Q: What does HSE06 on r2SCAN geometries give for a Zn atom (bonded to 4 O at 1.92 to 1.98 Å) in amorphous In-Zn oxide (In:Zn = 1:2) (defect-free, quenched sample 3) (remark: such values missed their lab check; a learned potential made the glass)?
A: The zinc-67 quadrupolar coupling C_Q is 18.0 MHz.

Task: estimate the LAK on r2SCAN geometries result for a Zn atom (bonded to 4 O; to 5 O without the defect; 2.47 Å from the defect) at interstitial H (charge -1; as a hydroxyl; nearest metals Zn at 2.3 Å, Zn at 2.3 Å, Zn at 2.5 Å, Zn at 2.5 Å and In at 2.6 Å) in amorphous In-Zn oxide (In:Zn = 1:5) (remark: such values missed their lab check; a learned potential made the glass; it may ionize in a larger cell; metals trap two of the electrons, and in HSE06 such forms are almost never as stable as charge +1).
Answer: zinc-67 quadrupolar coupling C_Q -25.1 MHz

Task: estimate the HSE06 on r2SCAN geometries result for a Zn atom (bonded to 4 O at 1.90 to 2.00 Å) in amorphous Ga-Zn mixed oxide with a molar Ga-to-Zn ratio of 1:5 (pristine, quenched model 7) (remark: such values missed their lab check; a learned potential made the glass).
Answer: zinc-67 quadrupolar coupling C_Q -12.0 MHz

Task: estimate the HSE06 on r2SCAN geometries result for a Zn atom (bonded to 4 O; 2.44 Å from the defect) at interstitial H (charge -1; as a hydroxyl; nearest metals Ga at 2.4 Å, Zn at 2.4 Å, Zn at 2.5 Å, Zn at 2.6 Å and Zn at 2.7 Å) in amorphous Ga-Zn oxide (Ga:Zn = 1:2) (remark: such values missed their lab check; a learned potential made the glass; metals trap two of the electrons, and in HSE06 such forms are almost never as stable as charge +1).
Answer: zinc-67 quadrupolar coupling C_Q 31.3 MHz